DFT results

Formula & Space group & Case & Theory & V/N [Å3/atom] \\
\hline
ordered Sn$_{0.75}$Si$_{0.25}$O$_2$ & Immm, #71 & - & rigid-ion Morse (force field) & 11.1 \\
Mn3FeGe4 & R3 & at 4 GPa & PBE & 13.0 \\